We ran DFT-HSE06 on CuMgPt2O6 (space group Cmmm) (temperature: 300) (remark: without scattering by spins) and found that its κL along the highest-κL direction (BTE, HSE06, 300 K) is 43.73 W m-1 K-1, its Tr(κL)/3 of the isotope-pure crystal at 300 K from the phonon Boltzmann equation with HSE06 is 28.15 W m-1 K-1, its a-axis lattice thermal conductivity at 300 K (BTE, HSE06) is 23.93 W m-1 K-1, its b-axis lattice thermal conductivity at 300 K (HSE06, phonon BTE) is 15.51 W m-1 K-1 and its κL along c at 300 K (HSE06, phonon BTE) is 43.73 W m-1 K-1.
We ran DFT-HSE06 on GeSi2N4 (space group Cc, monoclinic) and found that its κL along the highest-κL direction (BTE, HSE06, 300 K) is 96.37 W m-1 K-1.
When MgNi3O7 (space group R-3, rhombohedral) (temperature: 300) is calculated with DFT-HSE06, the κL along the highest-κL direction (BTE, HSE06, 300 K) is 62.89 W m-1 K-1, the Tr(κL)/3 of the isotope-pure crystal at 300 K from the phonon Boltzmann equation with HSE06 is 46.59 W m-1 K-1, the Γ_4ph/Γ_total of heat-carrying modes (300 K, BTE, HSE06) is 2.9 %, the phonon mean-free-path at a normalised accumulated thermal conductivity of 0.5 at 300 K (Peierls–Boltzmann equation, HSE06) is 197.9 nm, the a-axis lattice thermal conductivity at 300 K (BTE, HSE06) is 62.89 W m-1 K-1 and the b-axis lattice thermal conductivity at 300 K (HSE06, phonon BTE) is 62.89 W m-1 K-1.
When BeGeN2 (space group I-42d, tetragonal) (temperature: 300) is calculated with DFT-HSE06, the κL along the highest-κL direction (BTE, HSE06, 300 K) is 91.70 W m-1 K-1, the Tr(κL)/3 of the isotope-pure crystal at 300 K from the phonon Boltzmann equation with HSE06 is 99.79 W m-1 K-1, the Γ_4ph/Γ_total of heat-carrying modes (300 K, BTE, HSE06) is 1.2 %, the phonon mean-free-path at a normalised accumulated thermal conductivity of 0.5 at 300 K (Peierls–Boltzmann equation, HSE06) is 263.4 nm, the a-axis lattice thermal conductivity at 300 K (BTE, HSE06) is 77.31 W m-1 K-1 and the b-axis lattice thermal conductivity at 300 K (HSE06, phonon BTE) is 77.31 W m-1 K-1.
We ran DFT-HSE06 on columbite-type MgV2O6 (space group Pbcn) (temperature: 300) and found that its κL along the highest-κL direction (BTE, HSE06, 300 K) is 5.26 W m-1 K-1, its Tr(κL)/3 of the isotope-pure crystal at 300 K from the phonon Boltzmann equation with HSE06 is 3.79 W m-1 K-1, its Γ_4ph/Γ_total of heat-carrying modes (300 K, BTE, HSE06) is 6.8 %, its phonon mean-free-path at a normalised accumulated thermal conductivity of 0.5 at 300 K (Peierls–Boltzmann equation, HSE06) is 11.0 nm, its a-axis lattice thermal conductivity at 300 K (BTE, HSE06) is 3.14 W m-1 K-1 and its b-axis lattice thermal conductivity at 300 K (HSE06, phonon BTE) is 2.84 W m-1 K-1.
We ran DFT-HSE06 on Li2Cu4TaVS8 (space group P-42m) (temperature: 300) and found that its κL along the highest-κL direction (BTE, HSE06, 300 K) is 5.75 W m-1 K-1, its Tr(κL)/3 of the isotope-pure crystal at 300 K from the phonon Boltzmann equation with HSE06 is 4.43 W m-1 K-1, its Γ_4ph/Γ_total of heat-carrying modes (300 K, BTE, HSE06) is 14.1 %, its phonon mean-free-path at a normalised accumulated thermal conductivity of 0.5 at 300 K (Peierls–Boltzmann equation, HSE06) is 59.8 nm, its a-axis lattice thermal conductivity at 300 K (BTE, HSE06) is 5.75 W m-1 K-1 and its b-axis lattice thermal conductivity at 300 K (HSE06, phonon BTE) is 5.75 W m-1 K-1.
We ran DFT-HSE06 on K2ZnGeS4 (space group I-42m, tetragonal) (temperature: 300) and found that its κL along the highest-κL direction (BTE, HSE06, 300 K) is 4.00 W m-1 K-1, its Tr(κL)/3 of the isotope-pure crystal at 300 K from the phonon Boltzmann equation with HSE06 is 1.99 W m-1 K-1, its Γ_4ph/Γ_total of heat-carrying modes (300 K, BTE, HSE06) is 21.1 %, its phonon mean-free-path at a normalised accumulated thermal conductivity of 0.5 at 300 K (Peierls–Boltzmann equation, HSE06) is 8.7 nm, its a-axis lattice thermal conductivity at 300 K (BTE, HSE06) is 0.94 W m-1 K-1 and its b-axis lattice thermal conductivity at 300 K (HSE06, phonon BTE) is 0.94 W m-1 K-1.
We ran DFT-HSE06 on Na4Tl4Al6Si6O24BrF (space group P23) (temperature: 300) and found that its κL along the highest-κL direction (BTE, HSE06, 300 K) is 1.18 W m-1 K-1, its Tr(κL)/3 of the isotope-pure crystal at 300 K from the phonon Boltzmann equation with HSE06 is 1.19 W m-1 K-1, its Γ_4ph/Γ_total of heat-carrying modes (300 K, BTE, HSE06) is 15.1 %, its phonon mean-free-path at a normalised accumulated thermal conductivity of 0.5 at 300 K (Peierls–Boltzmann equation, HSE06) is 2.0 nm, its a-axis lattice thermal conductivity at 300 K (BTE, HSE06) is 1.18 W m-1 K-1 and its b-axis lattice thermal conductivity at 300 K (HSE06, phonon BTE) is 1.18 W m-1 K-1.
We ran DFT-HSE06 on MgAl2SiO6 (space group R3, rhombohedral) (temperature: 300, grain: 20) and found that its κL along the highest-κL direction (BTE, HSE06, 300 K) is 24.67 W m-1 K-1, its Tr(κL)/3 of the isotope-pure crystal at 300 K from the phonon Boltzmann equation with HSE06 is 22.70 W m-1 K-1, its Γ_4ph/Γ_total of heat-carrying modes (300 K, BTE, HSE06) is 2.3 %, its phonon mean-free-path at a normalised accumulated thermal conductivity of 0.5 at 300 K (Peierls–Boltzmann equation, HSE06) is 57.1 nm, its a-axis lattice thermal conductivity at 300 K (BTE, HSE06) is 21.43 W m-1 K-1 and its b-axis lattice thermal conductivity at 300 K (HSE06, phonon BTE) is 21.43 W m-1 K-1.
We ran DFT-HSE06 on AlSbO4 (space group Cmmm, orthorhombic) (temperature: 300) and found that its κL along the highest-κL direction (BTE, HSE06, 300 K) is 58.49 W m-1 K-1, its Tr(κL)/3 of the isotope-pure crystal at 300 K from the phonon Boltzmann equation with HSE06 is 44.70 W m-1 K-1, its Γ_4ph/Γ_total of heat-carrying modes (300 K, BTE, HSE06) is 2.6 %, its phonon mean-free-path at a normalised accumulated thermal conductivity of 0.5 at 300 K (Peierls–Boltzmann equation, HSE06) is 72.6 nm, its a-axis lattice thermal conductivity at 300 K (BTE, HSE06) is 47.34 W m-1 K-1 and its b-axis lattice thermal conductivity at 300 K (HSE06, phonon BTE) is 26.90 W m-1 K-1.
When Ba2AlTaO6 (space group Fm-3m, cubic) (temperature: 300) is calculated with DFT-HSE06, the κL along the highest-κL direction (BTE, HSE06, 300 K) is 8.16 W m-1 K-1, the Tr(κL)/3 of the isotope-pure crystal at 300 K from the phonon Boltzmann equation with HSE06 is 8.20 W m-1 K-1, the Γ_4ph/Γ_total of heat-carrying modes (300 K, BTE, HSE06) is 4.5 %, the phonon mean-free-path at a normalised accumulated thermal conductivity of 0.5 at 300 K (Peierls–Boltzmann equation, HSE06) is 43.3 nm, the a-axis lattice thermal conductivity at 300 K (BTE, HSE06) is 8.16 W m-1 K-1 and the b-axis lattice thermal conductivity at 300 K (HSE06, phonon BTE) is 8.16 W m-1 K-1.
When Mo2O3 (space group Pbcn, orthorhombic) (temperature: 300) is calculated with DFT-HSE06 (remark: without scattering by spins), the κL along the highest-κL direction (BTE, HSE06, 300 K) is 11.89 W m-1 K-1, the Tr(κL)/3 of the isotope-pure crystal at 300 K from the phonon Boltzmann equation with HSE06 is 11.57 W m-1 K-1, the a-axis lattice thermal conductivity at 300 K (BTE, HSE06) is 11.89 W m-1 K-1, the b-axis lattice thermal conductivity at 300 K (HSE06, phonon BTE) is 10.70 W m-1 K-1 and the κL along c at 300 K (HSE06, phonon BTE) is 10.77 W m-1 K-1.
When TaPtAl (space group F-43m) (temperature: 300) is calculated with DFT-HSE06, the κL along the highest-κL direction (BTE, HSE06, 300 K) is 62.39 W m-1 K-1, the Tr(κL)/3 of the isotope-pure crystal at 300 K from the phonon Boltzmann equation with HSE06 is 63.35 W m-1 K-1, the Γ_4ph/Γ_total of heat-carrying modes (300 K, BTE, HSE06) is 6.4 %, the phonon mean-free-path at a normalised accumulated thermal conductivity of 0.5 at 300 K (Peierls–Boltzmann equation, HSE06) is 168.1 nm, the a-axis lattice thermal conductivity at 300 K (BTE, HSE06) is 62.39 W m-1 K-1 and the b-axis lattice thermal conductivity at 300 K (HSE06, phonon BTE) is 62.39 W m-1 K-1.
When YSc2N3 (space group P-3m1) is calculated with DFT-HSE06, the κL along the highest-κL direction (BTE, HSE06, 300 K) is 16.77 W m-1 K-1 and the κL enhancement of the isotopically pure crystal over natural abundance at 300 K in HSE06 is 0 %.
We ran DFT-HSE06 on InAlN2 (space group I-42d, tetragonal) (temperature: 300) and found that its κL along the highest-κL direction (BTE, HSE06, 300 K) is 60.89 W m-1 K-1, its Tr(κL)/3 of the isotope-pure crystal at 300 K from the phonon Boltzmann equation with HSE06 is 59.05 W m-1 K-1, its Γ_4ph/Γ_total of heat-carrying modes (300 K, BTE, HSE06) is 3.0 %, its phonon mean-free-path at a normalised accumulated thermal conductivity of 0.5 at 300 K (Peierls–Boltzmann equation, HSE06) is 427.4 nm, its a-axis lattice thermal conductivity at 300 K (BTE, HSE06) is 60.89 W m-1 K-1 and its b-axis lattice thermal conductivity at 300 K (HSE06, phonon BTE) is 60.89 W m-1 K-1.
We ran DFT-HSE06 on AlSiAsO5 (space group C2/c, monoclinic) (temperature: 300) and found that its κL along the highest-κL direction (BTE, HSE06, 300 K) is 7.14 W m-1 K-1, its Tr(κL)/3 of the isotope-pure crystal at 300 K from the phonon Boltzmann equation with HSE06 is 5.69 W m-1 K-1, its Γ_4ph/Γ_total of heat-carrying modes (300 K, BTE, HSE06) is 20.3 %, its phonon mean-free-path at a normalised accumulated thermal conductivity of 0.5 at 300 K (Peierls–Boltzmann equation, HSE06) is 11.9 nm, its a-axis lattice thermal conductivity at 300 K (BTE, HSE06) is 6.33 W m-1 K-1 and its b-axis lattice thermal conductivity at 300 K (HSE06, phonon BTE) is 7.14 W m-1 K-1.